Computed values

orthorhombic Cu1 Ga1 Zr1 in #62, Li_Cu, 1 out of 8; r²SCAN; a: 6.542 angstrom; lattice parameter b: 4.152 angstrom; unit-cell parameter c: 7.266 angstrom; mean dopant-site bond length (CN = 10): 2.793 angstrom; relative change in volume per atom: 0.596 %